compound, case, functional, remark, "gain in integrated IR intensity per cell, taken as that of one line of matching height [km/mol]"
α-cristobalite SiO2(101) with 4.9 single silanols per nm², "gain peak (mostly the bend of NH bonded to N and Ru) in the infrared difference spectrum (after less before, reacting groups only, field normal to the surface, 20 cm-1 line width) of the step O-Ru(EtCp)* + N2H4 → O-Ru(NHNH2)* + EtCpH (earlier: Ru(EtCp)(dmpd) binds at O-H and loses dmpd as Hdmpd; dmpd = 2,4-dimethylpentadienyl), 1.6 nm² cell", r2SCAN+rVV10, not checked against measurements; the product may have lower forms, 4.5
otherwise H-terminated Si(110), "gain peak (mostly the Si-H stretch of SiH bonded to Si) in the infrared difference spectrum (after less before, reacting groups only, field normal to the surface, 20 cm-1 line width) of the step SiH3* → SiH* + H2(g) (at two bonded surface atoms (Si-SiH3 and Si-H)), 1.3 nm² cell", r2SCAN+rVV10, not checked against measurements; the product may have lower forms, 7.5